DFT results

crystal  space group  system  functional  remark  result
beta-lead monoxide  -  Na replacing Pb  the study of a defect (r2SCAN+rVV10, along one configuration coordinate)  -  FWHM of the defect emission band at 300 K 0.50 eV; total Huang-Rhys (HR) factor of the defect centre 16.7
Cu$_2$InBSe$_4$  I$\bar{4}$2m, no. 121  -  DFT-r2SCAN  no self-trapped carrier was found  stabilisation energy of the self-trapped hole relative to the delocalised hole 0.00 eV
tetragonal Cu2MgSiTe4  #121  -  an optimally tuned hybrid (PBE-based, with a spin-orbit correction)  -  min. direct gap minus E$_g$ (optimally tuned hybrid DFT) 0.10 eV
OsVTe3  P21/m  (100) surface  r2SCAN+rVV10  -  specific surface energy 0.18 J/m2
(001) ScTi$_2$N$_2$ surface  Immm, no. 71  -  r2SCAN+rVV10  -  specific surface energy 2.31 J/m2
(10$\bar{1}$6) Ta$_4$H$_3$Se$_2$S$_6$ surface  P$\bar{6}$m2, no. 187  -  DFT-r2SCAN  may be polar  specific surface energy 0.97 J/m2
(0001) Hf$_3$Ru$_4$In surface  R$\bar{3}$m, no. 166  -  the study of adsorption in HSE06+D4 (starting from r2SCAN's structures)  -  HSE06-D4 adsorption energy of CO -2.58 eV
BaRh$_3$Ge$_2$  Imma, no. 74  -  DFT-PBEsol  -  surface energy γ of the lowest-energy face in its most stable termination 0.97 J/m2; WF of the most easily formed facet in its most stable termination 2.18 eV
NaRu$_2$GeN  Cmcm, no. 63  -  DFT-r2SCAN  -  volume 15.1 Å³ per atom
Zr$_3$AlO  Cmcm, no. 63  -  DFT-r2SCAN  -  density 6.10 g/cm^3; energy above the lowest-energy combination of other phases 3 meV/atom; atomization energy per atom 6.11 eV atom⁻¹; density of states at the Fermi level 0.48 per eV per atom
(010) Ba$_2$Pt$_3$Ga$_5$ surface  Ibam, no. 72  -  DFT-r2SCAN  -  ΔE_H* (r2SCAN) -0.22 eV; ΔE_O* (r2SCAN) -1.16 eV; hydrogen adsorption energy minus oxygen adsorption energy with the r2SCAN meta-GGA functional 0.94 eV
spinel nickel cobalt sulfide  -  -  DFT-r2SCAN  -  G 60 GPa; Young's modulus E 158 GPa